{"formula": "V4AuSiC2", "sg": "P-6m2", "case": "neutral C-on-Si antisite, 32-atom cell, from the pure elements", "xc": "DFT (r2SCAN)", "formation energy [eV]": 2.60}
{"formula": "cubic In2 N1 O1 Y6", "sg": "Fm-3m", "case": "neutral V_In defect, 40-atom supercell, referenced to the pure elements", "xc": "MACE-MPA-0 (machine-learned potential)", "formation energy [eV]": 3.34}
{"formula": "trigonal C3 Ta2 Ti1", "sg": "P-3m1", "case": "neutral Ti_Ta defect (site 1 of 2), 48-atom supercell, referenced to the pure elements", "xc": "hybrid DFT (HSE06)", "remark": "doubtful: it includes the strain energy of another functional's geometry", "formation energy [eV]": -0.94}
{"formula": "triclinic Au8 Ca2 Sn1", "sg": "P-1", "case": "neutral V_Au defect (next to 4 Au and 2 Sn), 33-atom supercell, referenced to the pure elements", "xc": "DFT-PBEsol", "formation energy [eV]": 1.17}
{"formula": "tetragonal Al1 Pd6 Ta1", "sg": "P4/mmm", "case": "neutral O_i defect, 32-atom supercell, referenced to the pure elements", "xc": "DFT (r2SCAN)", "formation energy [eV]": -0.21}
{"formula": "trigonal Ga1 In5 P4 Sb2", "sg": "P3m1", "case": "neutral V_In defect (site 5 of 5), 36-atom supercell, referenced to the pure elements", "xc": "MACE-MPA-0 (machine-learned potential)", "formation energy [eV]": 1.04}
{"formula": "Ti4AlSiC2", "sg": "P-6m2", "case": "neutral C interstitial, 32-atom cell, from the pure elements", "xc": "vdW-DF-cx", "remark": "doubtful: it includes the strain energy of another functional's geometry", "formation energy [eV]": 1.07}
{"formula": "trigonal At1 Cs1 Mn1 O6", "sg": "P312", "case": "neutral Li_i defect, 27-atom supercell, referenced to the pure elements", "xc": "hybrid DFT (HSE06)", "remark": "doubtful: it includes the strain energy of another functional's geometry", "formation energy [eV]": -1.44}